With Tersoff (force field), we obtain for rhombohedral ordered Si$_{0.375}$Ge$_{0.625}$ [R3m] (-1.5% (0001) biaxial strain) a ΔE vs. the undeformed cell of 6.119 meV per atom and a half-trace of the in-plane stress tensor (compression negative) of -3.085 GPa.
Calculations on tetragonal GeSe$_2$ [I$\bar{4}$2d] (-1% (110) biaxial strain) with r²SCAN yield a ΔE vs. the undeformed cell of 0.684 meV per atom and a half-trace of the in-plane stress tensor (compression negative) of -0.391 GPa.